First-principles data

lithium hexafluorostannate (space group P-31m, no. 162) by DFT-PBEsol => static dielectric constant 7.3
GaAl5N6 (space group P3m1, no. 156), uniaxial strain ∥ [0001]: -2% by DFT-r2SCAN => atomic volume 10.4 Å3/atom
Nb2AlMo (space group P4/mmm, no. 123) by DFT-r2SCAN => product of resistivity and electron mean free path in the ab plane 10.86 10⁻¹⁶ Ω m², ρ × λ parallel to the c axis 17.07 10⁻¹⁶ Ω m²
Ta5Cr (space group C2/m), -2% uniaxial strain along [001] by DFT-r2SCAN (remark: without LO-TO splitting) => highest phonon wavenumber at q = 0 (without LO–TO splitting) 244 1/cm
Sc3N (space group P63/mcm, no. 193) by DFT-PBEsol => near-Fermi-level density of states (DOS, window half-width ≈ 0.2 eV) 1.321 states/eV per atom
Ta2WN3 (space group Amm2) by HISS+SOC => near-Fermi-level density of states (DOS, window half-width ≈ 0.2 eV) 0.247 states/eV per atom
NaLaBi2O6 (space group R3, no. 146) by SevenNet-0 (machine-learned potential) => minimum optical phonon frequency ω_min at the Γ point (imaginary modes negative) 94.83 1/cm
LiGaSn2O6 (space group R3, no. 146) by SevenNet-0+D3(BJ) (machine-learned potential) => E_f -1.89 eV atom⁻¹
Zr2NbC2 (space group C2/c, no. 15) by HISS => near-Fermi-level density of states (DOS, window half-width ≈ 0.2 eV) 0.298 states/eV per atom
zirconium monosilicide (space group F-43m, no. 216) by DFT-PBEsol => E_f 0.49 eV atom⁻¹; vs experimental value: ZrSi (phase not stated): formation enthalpy -147.8 kJ/mol, or -0.7659 eV/atom
Ba2HgGe (space group Fm-3m) by DFT-PBEsol => K_0 33 GPa
Hf3Ge3N8 (space group R-3m, no. 166) by SevenNet-l3i5 (machine-learned potential) => E_f -0.75 eV atom⁻¹